First-principles data

- BiN2F5 (space group #71), +2.4% shear strain between [010] and [100]: r2SCAN+D3(BJ) wavenumber of the lowest-lying optical phonon at the Brillouin zone centre (negative if imaginary) 45.61 cm-1
- Mn3Rh (space group #221), +2.25% biaxial strain in the (001) plane, other dimensions held: DFT-PBEsol (remark: doubtful) wavenumber of the lowest-lying optical phonon at the Brillouin zone centre (negative if imaginary) 169.8 cm-1
- La2CdCu (space group Amm2): PET-OMat-S (machine-learned potential) wavenumber of the lowest-lying optical phonon at the Brillouin zone centre (negative if imaginary) 61.75 cm-1
- V5Ni (space group #65): DFT-r2SCAN wavenumber of the lowest-lying optical phonon at the Brillouin zone centre (negative if imaginary) 143.5 cm-1
- B4N3P (space group #8): GFN1-xTB (tight binding) wavenumber of the lowest-lying optical phonon at the Brillouin zone centre (negative if imaginary) 299.1 cm-1
- Pb2SnZnSe4 (space group #6): MACE-MPA-0 (machine-learned potential) wavenumber of the lowest-lying optical phonon at the Brillouin zone centre (negative if imaginary) 17.57 cm-1
- TaWS3Se (space group #156): r2SCAN+D3(BJ) wavenumber of the lowest-lying optical phonon at the Brillouin zone centre (negative if imaginary) 21.92 cm-1
- NS2O (space group #2), at 2 GPa: r2SCAN+D3(BJ) wavenumber of the lowest-lying optical phonon at the Brillouin zone centre (negative if imaginary) 39.72 cm-1
- BeCd2O3 (space group #44), -2.4% biaxial strain in the (001) plane, other dimensions held: DFT-HSE06 wavenumber of the lowest-lying optical phonon at the Brillouin zone centre (negative if imaginary) 62.61 cm-1
- CaAuAl (space group #129): DFT-HSE06 wavenumber of the lowest-lying optical phonon at the Brillouin zone centre (negative if imaginary) 64.39 cm-1
- CdZn3S2Se2 (space group #6): DFT-PBEsol wavenumber of the lowest-lying optical phonon at the Brillouin zone centre (negative if imaginary) 47.05 cm-1, average electronic part of the relative permittivity 6.709, directionally averaged long-wavelength refractive index 2.590
- In6PSb5 (space group #25): DFT-r2SCAN wavenumber of the lowest-lying optical phonon at the Brillouin zone centre (negative if imaginary) 34.04 cm-1, average lattice thermal conductivity at 300 K 9.587 W/mK, isotopically pure lattice thermal conductivity κ_pure at 300 K, averaged over x, y and z 9.623 W/mK
- Mg4VPAs6 (space group #8): DFT-r2SCAN wavenumber of the lowest-lying optical phonon at the Brillouin zone centre (negative if imaginary) 46.15 cm-1
- HfAgCu4 (space group #216): MACE-MPA-0 (machine-learned potential) wavenumber of the lowest-lying optical phonon at the Brillouin zone centre (negative if imaginary) 90.11 cm-1
- BaLa2ZrO6 (space group #146): DFT-r2SCAN wavenumber of the lowest-lying optical phonon at the Brillouin zone centre (negative if imaginary) 87.02 cm-1, average electronic part of the relative permittivity 4.109, directionally averaged long-wavelength refractive index 2.027, extraordinary minus ordinary refractive index -0.067
- CdI2-type SiS2 (space group P-3m1), +1% uniaxial strain along [11-20], other dimensions held: r2SCAN+D3(BJ) wavenumber of the lowest-lying optical phonon at the Brillouin zone centre (negative if imaginary) 239.3 cm-1
- HfAlSe (space group P4/nmm): MACE-MPA-0 (machine-learned potential) wavenumber of the lowest-lying optical phonon at the Brillouin zone centre (negative if imaginary) 72.38 cm-1
- LiNbO3-type ZnTiO3 (space group #161), -4.5% uniaxial strain along [0001], other dimensions held: DFT-PBEsol wavenumber of the lowest-lying optical phonon at the Brillouin zone centre (negative if imaginary) 128.4 cm-1, average electronic part of the relative permittivity 6.353, directionally averaged long-wavelength refractive index 2.521, extraordinary minus ordinary refractive index -0.162
- Mg3HgO4 (space group #187): AM05 wavenumber of the lowest-lying optical phonon at the Brillouin zone centre (negative if imaginary) 38.31 cm-1
- B3PAsSb (space group #156), -1.5% biaxial strain in the (0001) plane: PET-MAD-S 1.6 (machine-learned potential) wavenumber of the lowest-lying optical phonon at the Brillouin zone centre (negative if imaginary) 101.3 cm-1, average lattice thermal conductivity at 300 K 215.5 W/mK, κph(300 K) perpendicular to the c axis 269.7 W/mK, lattice thermal conductivity in the c direction at 300 K 107.3 W/mK, isotopically pure lattice thermal conductivity κ_pure at 300 K, averaged over x, y and z 252.2 W/mK
- CdHg2Zn2Se5 (space group #119), +2% biaxial strain in the (001) plane, other dimensions held: DFT-r2SCAN wavenumber of the lowest-lying optical phonon at the Brillouin zone centre (negative if imaginary) 22.40 cm-1
- MgLa2SiO6 (space group C2/m): DFT-r2SCAN wavenumber of the lowest-lying optical phonon at the Brillouin zone centre (negative if imaginary) 27.06 cm-1, average electronic part of the relative permittivity 4.365, directionally averaged long-wavelength refractive index 2.089
- GdPt5Al2 (space group #139): DFT-HSE06 wavenumber of the lowest-lying optical phonon at the Brillouin zone centre (negative if imaginary) 73.70 cm-1
- BeZnS2 (space group I-42d): SG4 wavenumber of the lowest-lying optical phonon at the Brillouin zone centre (negative if imaginary) 108.9 cm-1
- GaAl2As3 (space group #119), at 3 GPa: DFT-r2SCAN wavenumber of the lowest-lying optical phonon at the Brillouin zone centre (negative if imaginary) 85.97 cm-1, average lattice thermal conductivity at 300 K 49.91 W/mK, κph(300 K) perpendicular to the c axis 54.03 W/mK, isotopically pure lattice thermal conductivity κ_pure at 300 K, averaged over x, y and z 50.49 W/mK
- AgI (space group #67): rVV10 wavenumber of the lowest-lying optical phonon at the Brillouin zone centre (negative if imaginary) -27.20 cm-1
- GaGeTe (space group #12), +2.25% uniaxial strain along [100], other dimensions held: r2SCAN+rVV10 wavenumber of the lowest-lying optical phonon at the Brillouin zone centre (negative if imaginary) 40.60 cm-1
- Sn3CdO4 (space group #38), on the lattice of Sn3ZnO4: r2SCAN+rVV10 wavenumber of the lowest-lying optical phonon at the Brillouin zone centre (negative if imaginary) 73.13 cm-1
- Pt2Mo-type MoNi2: DFT-PBEsol wavenumber of the lowest-lying optical phonon at the Brillouin zone centre (negative if imaginary) 160.6 cm-1
- Ba2ZrGeO6 (space group #123): rigid-ion Morse (force field) wavenumber of the lowest-lying optical phonon at the Brillouin zone centre (negative if imaginary) -150.4 cm-1
- Nb3IrPd2 (space group #123): PET-OMat-S (machine-learned potential) wavenumber of the lowest-lying optical phonon at the Brillouin zone centre (negative if imaginary) 69.26 cm-1
- Nb5Ga (space group P2/m), -1.5% uniaxial strain along [100]: DFT-r2SCAN wavenumber of the lowest-lying optical phonon at the Brillouin zone centre (negative if imaginary) 104.2 cm-1